At the HSE06 level, a (111) surface slab of Zn2Ni6N (thickness ≈ 12 Å, indices referred to the ordered cell) shows a density of states within about 0.2 eV of the Fermi level of 0.283 states/eV per atom. According to PBEsol, Ni4TaP2(001) (space group No. 136) (3.5 Å thick film) has a density of states within about 0.2 eV of the Fermi level of 0.839 states/eV per atom. At the r2SCAN+SOC level, TaLaGe(100) (space group No. 129) (10.1 Å thick film) shows a density of states within about 0.2 eV of the Fermi level of 0.903 states/eV per atom. At the r2SCAN+rVV10 level, Ni2Zn2Ge (space group P-3m1) shows a density of states within about 0.2 eV of the Fermi level of 0.416 states/eV per atom.